Simulation summary

crystal & symmetry & system & method & remark & result & measured \\
\hline
Ba3BeO5 & P2_1/m & - & r2SCAN meta-GGA & - & weighted surface energy of the Wulff shape 0.49 J m-2; area fraction of the dominant facet family in the Wulff shape 34 %; flatness of the Wulff construction 1.47; E_form (5 nm NP) -2.473 eV atom⁻¹ & - \\
Pd2LaK & Pmmn & - & r2SCAN meta-GGA & - & weighted surface energy of the Wulff shape 0.22 J m-2; area fraction of the dominant facet family in the Wulff shape 74 %; flatness of the Wulff construction 5.39; particle elongation (Gibbs–Wulff construction) 1.04; Wulff shape sphericity Ψ 0.59; E_form (5 nm NP) -0.393 eV atom⁻¹ & - \\
Hf3H2S2 & I4_1/acd & face: (0 0 1) & r2SCAN meta-GGA & with most of the surface rearranged & weighted surface energy of the Wulff shape 0.65 J m-2; particle elongation (Gibbs–Wulff construction) 1; E_form (5 nm NP) -0.883 eV atom⁻¹; area fraction of {001} facets in the Wulff shape 33 % & - \\
Rb2AgFeF6 & Fm-3m & - & r2SCAN+U & - & weighted surface energy of the Wulff shape 0.41 J m-2; flatness of the Wulff construction 1; particle elongation (Gibbs–Wulff construction) 1; Wulff shape sphericity Ψ 0.95; E_form (5 nm NP) -2.528 eV atom⁻¹ & - \\
Zr3CTe & Cmcm & - & r2SCAN meta-GGA & - & weighted surface energy of the Wulff shape 1.31 J m-2; area fraction of the dominant facet family in the Wulff shape 32 %; flatness of the Wulff construction 1.5; particle elongation (Gibbs–Wulff construction) 1.27; Wulff shape sphericity Ψ 0.89; E_form (5 nm NP) -0.691 eV atom⁻¹ & - \\
Tl2Hf5B8 & R-3m & - & r2SCAN meta-GGA & - & weighted surface energy of the Wulff shape 0.90 J m-2; area fraction of the dominant facet family in the Wulff shape 75 %; flatness of the Wulff construction 5.59; particle elongation (Gibbs–Wulff construction) 1; Wulff shape sphericity Ψ 0.58; E_form (5 nm NP) -0.679 eV atom⁻¹ & - \\
Ba3Y2O6 & Cmce & - & DFT (PBEsol) & - & weighted surface energy of the Wulff shape 0.64 J m-2; area fraction of the dominant facet family in the Wulff shape 67 %; flatness of the Wulff construction 1.05; particle elongation (Gibbs–Wulff construction) 1.01; Wulff shape sphericity Ψ 0.87; E_form (5 nm NP) -2.956 eV atom⁻¹ & - \\
L12 Ni3Ge & - & - & r2SCAN meta-GGA & - & weighted surface energy of the Wulff shape 1.94 J m-2; flatness of the Wulff construction 1; particle elongation (Gibbs–Wulff construction) 1; Wulff shape sphericity Ψ 0.93; E_form (5 nm NP) -0.072 eV atom⁻¹ & - \\
ZrO2 & Pbca & - & r2SCAN meta-GGA & - & weighted surface energy of the Wulff shape 1.37 J m-2; area fraction of the dominant facet family in the Wulff shape 32 %; flatness of the Wulff construction 1; particle elongation (Gibbs–Wulff construction) 1.04; Wulff shape sphericity Ψ 0.94; E_form (5 nm NP) -3.608 eV atom⁻¹ & ZrO2 (monoclinic, P21/c): mean surface energy = 2.9 J/m² (surface enthalpy, hydrated surface, averaged over facets, calorimetry on nanoparticles) \\
Sn3PbTe4 & Pm-3m & - & r2SCAN+rVV10 & - & weighted surface energy of the Wulff shape 0.37 J m-2; flatness of the Wulff construction 1; particle elongation (Gibbs–Wulff construction) 1; Wulff shape sphericity Ψ 0.95; E_form (5 nm NP) -0.235 eV atom⁻¹ & - \\
Nd4Si2O7Se3 & I41/amd & face: (0 0 1) & r2SCAN meta-GGA & - & weighted surface energy of the Wulff shape 0.88 J m-2; area fraction of the dominant facet family in the Wulff shape 75 %; flatness of the Wulff construction 1.43; particle elongation (Gibbs–Wulff construction) 1; Wulff shape sphericity Ψ 0.89; E_form (5 nm NP) -2.966 eV atom⁻¹ & - \\
Zr10ON10 & P3m1 & - & r2SCAN meta-GGA & - & weighted surface energy of the Wulff shape 0.48 J m-2; area fraction of the dominant facet family in the Wulff shape 83 %; flatness of the Wulff construction 9.19; particle elongation (Gibbs–Wulff construction) 1; Wulff shape sphericity Ψ 0.45 & - \\
rutile-type CoO2 & - & face: (0 0 1) & r2SCAN meta-GGA & - & weighted surface energy of the Wulff shape 1.43 J m-2; area fraction of the dominant facet family in the Wulff shape 52 %; flatness of the Wulff construction 1; particle elongation (Gibbs–Wulff construction) 1.29; Wulff shape sphericity Ψ 0.90; E_form (5 nm NP) -1.015 eV atom⁻¹ & - \\
PbLi4 & I4/m & - & r2SCAN+rVV10 & - & weighted surface energy of the Wulff shape 0.57 J m-2; area fraction of the dominant facet family in the Wulff shape 54 %; flatness of the Wulff construction 1.04; particle elongation (Gibbs–Wulff construction) 1; Wulff shape sphericity Ψ 0.91; E_form (5 nm NP) -0.246 eV atom⁻¹ & - \\
Hg5Hf9C8 & P-3m1 & - & r2SCAN meta-GGA & - & weighted surface energy of the Wulff shape 0.94 J m-2; area fraction of the dominant facet family in the Wulff shape 70 %; flatness of the Wulff construction 4.39; particle elongation (Gibbs–Wulff construction) 1 & - \\
InHg2Ti4C3 & R3m & - & r2SCAN meta-GGA & - & weighted surface energy of the Wulff shape 0.95 J m-2; area fraction of the dominant facet family in the Wulff shape 50 %; flatness of the Wulff construction 2.26; particle elongation (Gibbs–Wulff construction) 1; Wulff shape sphericity Ψ 0.77; E_form (5 nm NP) -0.556 eV atom⁻¹ & - \\
Bi4Ni3Mn2 & P4_2/m & - & r2SCAN meta-GGA & - & weighted surface energy of the Wulff shape 0.38 J m-2; area fraction of the dominant facet family in the Wulff shape 76 %; flatness of the Wulff construction 1; particle elongation (Gibbs–Wulff construction) 2.77; Wulff shape sphericity Ψ 0.77; E_form (5 nm NP) 0.092 eV atom⁻¹ & - \\
Cd4Ti5N4 & P-3m1 & - & r2SCAN meta-GGA & - & weighted surface energy of the Wulff shape 0.75 J m-2; area fraction of the dominant facet family in the Wulff shape 57 %; flatness of the Wulff construction 2.73; particle elongation (Gibbs–Wulff construction) 1; Wulff shape sphericity Ψ 0.73; E_form (5 nm NP) -1.137 eV atom⁻¹ & - \\
Rb3Ba4Ca8Si5As2 & P4/mmm & - & r2SCAN+rVV10 & - & weighted surface energy of the Wulff shape 0.28 J m-2; area fraction of the dominant facet family in the Wulff shape 73 %; flatness of the Wulff construction 5.38; particle elongation (Gibbs–Wulff construction) 1; Wulff shape sphericity Ψ 0.59; E_form (5 nm NP) -0.507 eV atom⁻¹ & - \\
Ir5FeLa4 & Pbam & - & r2SCAN meta-GGA & - & weighted surface energy of the Wulff shape 1.30 J m-2; area fraction of the dominant facet family in the Wulff shape 17 %; flatness of the Wulff construction 1.1; particle elongation (Gibbs–Wulff construction) 1.05; Wulff shape sphericity Ψ 0.96; E_form (5 nm NP) -0.456 eV atom⁻¹ & - \\
Y2Si2O7 & P2/c & - & r2SCAN+rVV10 & - & weighted surface energy of the Wulff shape 0.97 J m-2; area fraction of the dominant facet family in the Wulff shape 38 %; flatness of the Wulff construction 1.27; particle elongation (Gibbs–Wulff construction) 1.07; Wulff shape sphericity Ψ 0.84; E_form (5 nm NP) -3.405 eV atom⁻¹ & - \\
InCsS2 & C2/c & - & r2SCAN+rVV10 & - & weighted surface energy of the Wulff shape 0.41 J m-2; area fraction of the dominant facet family in the Wulff shape 28 %; flatness of the Wulff construction 1.47; particle elongation (Gibbs–Wulff construction) 1; Wulff shape sphericity Ψ 0.92; E_form (5 nm NP) -1.107 eV atom⁻¹ & - \\
Au3Ba3C16 & Pmm2 & - & r2SCAN+rVV10 & - & weighted surface energy of the Wulff shape 0.68 J m-2; area fraction of the dominant facet family in the Wulff shape 74 %; flatness of the Wulff construction 6.9; particle elongation (Gibbs–Wulff construction) 1.06; Wulff shape sphericity Ψ 0.53; E_form (5 nm NP) -0.071 eV atom⁻¹ & - \\
Ag19Te2 & P-4m2 & - & r2SCAN+rVV10 & with most of the surface rearranged & weighted surface energy of the Wulff shape 0.41 J m-2; area fraction of the dominant facet family in the Wulff shape 72 %; flatness of the Wulff construction 4.86; particle elongation (Gibbs–Wulff construction) 1; Wulff shape sphericity Ψ 0.62; E_form (5 nm NP) 0.115 eV atom⁻¹ & - \\